Calculated properties

GaSb (F-43m), in shear on (110) along [001], other stresses relaxed
functional: r2SCAN
distance between the Ga-Sb neighbours that the load stretches most (at 17.5% shear strain): 2.786 Å
distance between the Ga-Sb neighbours that the load stretches most (at 21% shear strain): 2.821 Å
distance between the Ga-Sb neighbours that the load stretches most (at 24.5% shear strain): 2.857 Å
distance between the Ga-Sb neighbours that the load stretches most (at 28% shear strain): 2.895 Å
distance between the Ga-Sb neighbours that the load stretches most (at 29.5% shear strain): 2.912 Å
distance between the Ga-Sb neighbours that the load stretches most (at 31.5% shear strain): 2.930 Å